Calculated properties

Calculations on a (001)-oriented CaDyNi4P4 surface (No. 123) (slab: large) with DFT-r2SCAN yield a sulfur adsorption energy calculated with the r²SCAN functional of -1.75 eV.
Calculations on the (110) surface of Ba2MgUO6 (Fm-3m) with DFT-r2SCAN (remark: may be polar) yield a γ_surf of 2.56 J m-2.
With DFT-HSE06, we obtain for In2SiTe (I-42d) a computed minimum vertical gap between the valence and conduction bands of 1.10 eV and a computed band-gap energy (incl. SOC) of 0.94 eV.
With DFT-r2SCAN, we obtain for a (100)-oriented PdSiZr4 surface (No. 124) a workfunction of 3.74 eV.
With DD-r²SCANH with spin-orbit coupling, we obtain for ordered Mg0.2Zn0.8S (No. 36) an Eg^dir − Eg (DD-r2SCANH) of 0.00 eV.
Calculations on the (001) surface of Cs2Mg3SnP4 (Ibam) with DFT-r2SCAN yield a VBM depth below vacuum of 2.34 eV.
Calculations on ordered Mg0.5Hg0.25Zn0.25S (No. 121) with DD-r²SCANH with spin-orbit coupling yield a computed energy gap of 3.36 eV.
With DFT-HSE06, we obtain for Bi3O6Y (No. 148) a computed minimum vertical gap between the valence and conduction bands of 3.62 eV and a computed band-gap energy (incl. SOC) of 3.21 eV.
With DFT-r2SCAN, we obtain for Sc3Se (No. 63) (remark: the magnetic order is undecided) a largest atomic magnetic moment of 0.19 Bohr magnetons, a magnetic polarization J of 0.00 T, a magnitude of the spin polarisation P at the Fermi energy of 0.00 % and an energy change from FM to the most stable non-FM ordering of -1 meV per magnetic atom.
Calculations on F7Na3Sn (No. 74) with r²SCAN+rVV10 yield an atomic volume of 16.9 A^3/atom.
With DFT-HSE06, we obtain for P7Pb (No. 14) a computed minimum vertical gap between the valence and conduction bands of 1.70 eV.
With DFT-r2SCAN, we obtain for GeRu2 (No. 62) a ρ of 11.06 g/cm^3, a formation energy with respect to competing phases of 98 meV atom⁻¹, an atomization energy per atom of 5.57 eV/atom and an electronic density of states at the Fermi level N(EF) of 0.79 per eV per atom.
Calculations on a native Rh interstitial (Rh_i) in O6RhSc3 (No. 148) with r²SCAN, against HSE06's band edges yield a donor ionization energy ΔED from the conduction band edge of 1.95 eV, an acceptor energy level EA measured from the top of the valence band of 1.90 eV and a deepest defect transition level, from the nearer of the VBM and CBM of 1.90 eV.
With DFT-r2SCAN, we obtain for a (10-11)-oriented CSbTi2 surface (No. 194) a γ_surf of 1.41 J m-2.
With DFT-r2SCAN, we obtain for a (100)-oriented AsBaPt surface (No. 198) a γ_surf of 0.71 J m-2.
Calculations on Y4MgCdGe4 (P4/mbm) with DFT-r2SCAN yield a ρ of 5.81 g/cm^3, a formation energy with respect to competing phases of -1 meV atom⁻¹, an atomization energy per atom of 4.33 eV/atom and an electronic density of states at the Fermi level N(EF) of 0.28 per eV per atom.